Calculated properties

At the LAK on r2SCAN geometries level, an O vacancy (charge +1; the missing O was bonded to 1 Ga and 2 Zn; nearest metals Ga at 1.9 Å, Zn at 2.3 Å, Zn at 2.5 Å, Ga at 3.3 Å and Ga at 3.5 Å) in amorphous Ga-Zn mixed oxide with a molar Ga-to-Zn ratio of 5:1 (remark: not checked against measurements; a learned potential made the glass; this form is never the stable one in HSE06) shows an RMS field spread σ_B of the whole In, Ga and H EPR hyperfine pattern about its center of gravity of 99.7 mT, a standard deviation of the full EPR spectrum due to In, Ga and H hyperfine splittings excluding the largest-contributing nucleus of 3.7 mT and a spin participation ratio (as a fraction of a cell of about 170 atoms) of 0.028. According to HSE06 on r2SCAN geometries, an O vacancy (charge +1; the missing O was bonded to 2 Ga; nearest metals Ga at 1.7 Å, Ga at 1.9 Å, Ga at 2.6 Å, In at 3.3 Å and In at 3.6 Å) in amorphous In-Ga mixed oxide with a molar In-to-Ga ratio of 1:2 (remark: not checked against measurements; a learned potential made the glass; this form is never the stable one in HSE06) has an RMS field spread σ_B of the whole In, Ga and H EPR hyperfine pattern about its center of gravity of 55.4 mT, a standard deviation of the full EPR spectrum due to In, Ga and H hyperfine splittings excluding the largest-contributing nucleus of 29.6 mT and a spin participation ratio (as a fraction of a cell of about 180 atoms) of 0.039. At the r²SCAN level, an O vacancy (charge +1; the missing O was bonded to 3 In and 1 Zn; nearest metals In at 2.3 Å, Zn at 2.5 Å, In at 2.5 Å, In at 2.6 Å and In at 3.0 Å) in amorphous oxide with a metal composition of In:Ga:Zn = 1:3:6 (remark: not checked against measurements; a learned potential made the glass; it may ionize in a larger cell; this form is never the stable one in HSE06) shows an RMS field spread σ_B of the whole In, Ga and H EPR hyperfine pattern about its center of gravity of 312.9 mT, a standard deviation of the full EPR spectrum due to In, Ga and H hyperfine splittings excluding the largest-contributing nucleus of 45.3 mT and a spin participation ratio (as a fraction of a cell of about 150 atoms) of 0.080. According to r²SCAN, an O vacancy holding one H (charge 0; with one electron trapped on metals) in amorphous In-Ga-Zn oxide (In:Ga:Zn = 1:1:4) (remark: not checked against measurements; a learned potential made the glass; such forms are almost never the stable ones; some sites may ionize in a larger cell) has a site-averaged root-mean-square width of the overall ESR hyperfine envelope from In, Ga and H nuclei (4 sites) of 98.8 mT, a lowest root-mean-square width of the overall ESR hyperfine envelope from In, Ga and H nuclei among 4 sites of 8.3 mT, a maximum standard deviation of the full EPR spectrum due to In, Ga and H hyperfine coupling among 4 sites of 261.9 mT and a 1σ spread over 4 sites in the rms width of the full EPR spectrum due to In, Ga and H hyperfine splittings of 112.3 mT.